{"formula": "gaseous RuO(OH)⁻", "case": "singlet, anion of: hydroxooxoruthenium", "xc": "ωB97X-D3(BJ)", "remark": "a ground state's spin is unsure", "shortest Ru–O bond length (central atom to ligand) [Å]": 1.664, "maximum Ru–O distance (central atom to ligand) [Å]": 1.891, "angle subtended at Ru by two O atoms [degrees]": 156}
{"formula": "gaseous Ru(OH)3⁺", "case": "triplet, cation of: trihydroxoruthenium", "xc": "ωB97X-D3(BJ)", "shortest Ru–O bond length (central atom to ligand) [Å]": 1.771, "maximum Ru–O distance (central atom to ligand) [Å]": 1.785, "smallest ∠(O–Ru–O) [degrees]": 117, "maximum bond angle θ(O-Ru-O) [degrees]": 126}